First-principles data

[HSE06-D3(BJ)//r2SCAN+rVV10] fluorinated (111) surface of cubic bixbyite Y₂O₃, 3.1 F atoms/nm², reaction Y* + F* + Ga(NMe2)3(g) → Y(NMe2)* + GaF(NMe2)2(g) at a top Y atom (originally bonded to 3 O and 3 F), cell area 1.94 nm² (remark: not checked against measurements): ligand uptake energy (negative = exothermic) = 1.20 eV
[DD-r2SCAN] 2H-WS₂, V(S), spin state with total moment 0 μB for defect charge 0 and 1 μB for defect charge -1: configuration coordinate displacement ΔQ for the 0/-1 transition = 1.73 amu^½ Å, maximum ionic displacement between the 0 and -1 charge states = 0.07 Å
[LAK on r2SCAN geometries] amorphous Ga-Zn-O with Ga:Zn = 1:1, Ga atom (neighbours O at 1.89, 1.96, 2.10, 2.17 and 2.27 Å; H at 1.63 Å; nearest metal Ga at 2.97 Å; 1.63 Å from the defect) at interstitial H (charge -1; as H on metal; nearest metals Ga at 1.6 Å, Zn at 2.2 Å, Ga at 2.5 Å, Zn at 2.9 Å and Zn at 3.0 Å) (remark: such values missed their lab check; a learned potential made the glass; usually not the lowest form at this charge; the sign means little, as η is near 1): ⁷¹Ga quadrupole coupling C_Q (eQV_zz/h) = 34.0 MHz, quadrupolar asymmetry parameter η_Q = 0.97
[optB88-vdW on rev-vdW-DF2 geometries] unmodified ruthenium (0001), ordered monolayer of C6H6O (R-OH → RO* + ½ H2, R = phenyl), 4.54 molecules/nm², 2 per cell (remark: not checked against measurements): SAM formation energy per molecule vs the unfunctionalized surface and gas-phase precursor (negative if exothermic) = -1.12 eV